Co2FeEr2 in Cmce by DFT-r2SCAN (remark: 4f moments left out) → magnetic moment 0.00 μB/atom
InYS2 in R-3m by r2SCAN+rVV10 → magnetic moment 0.00 μB/atom
Ba3Si6O9N4 in P3 by DFT-r2SCAN → magnetic moment 0.00 μB/atom
MoGeAs in C2/m by DFT-r2SCAN → magnetic moment 0.00 μB/atom